Simulation summary

- Ca4Co8Ga11Ge (space group Imm2): LDA DOS near EF (about ±0.4 eV) 0.665 states/eV per atom